DFT results

| Formula | System | Method | Remark | 0/-1 trap level above the valence band edge of amorphous In₃GaZn₂O₈ [eV] |
|---|---|---|---|---|
| O interstitial near the amorphous HfO₂/amorphous In₃GaZn₂O₈ interface | 1.0 Å into the amorphous HfO2 from interface 1, bonded to 1 In + 2 O at charge +2, bonded to 1 Hf + 1 In + 1 Zn at charge -2 | TASK | one site in one model; a metastable level in HSE06; the same calculation in HSE06 missed its lab check | 0.66 |